Simulation summary

r2SCAN run on Au5Zn4Al in P4/mmm finished: average volume per atom = 15.7 Å³ per atom
PBEsol run on ZrTa5Ir2 in P-4m2 finished: average volume per atom = 17.1 Å³ per atom
SCAN run on InGa3As2P2 in Pmm2 finished: average volume per atom = 22.7 Å³ per atom
r2SCAN run on V7WMo4Pd4 in I4mm finished: average volume per atom = 14.4 Å³ per atom
PET-MAD-S 1.6 (machine-learned potential) run on ordered Cd₀.₆Zn₀.₄Se in No. 8 finished: average volume per atom = 26.2 Å³ per atom
SevenNet-l3i5 (machine-learned potential) run on Au6CuSn12 in R-3 finished: average volume per atom = 26.7 Å³ per atom
r2SCAN run on LaRu2Si2N in I4/mmm finished: average volume per atom = 16.0 Å³ per atom
HSE06 run on Al3B2P4As in Cm finished: average volume per atom = 16.9 Å³ per atom
r2SCAN run on Zr₂NiAsP in No. 194 finished: average volume per atom = 16.7 Å³ per atom
r2SCAN run on Cu₂HgGeSSe₃ in No. 8 finished: average volume per atom = 22.3 Å³ per atom
SevenNet-l3i5 (machine-learned potential) run on delta-Mn₂GeO₄ (remark: not the ground state) finished: average volume per atom = 10.8 Å³ per atom
HSE06 run on Ti₃Pd₄Sb₄ in No. 121 finished: average volume per atom = 20.8 Å³ per atom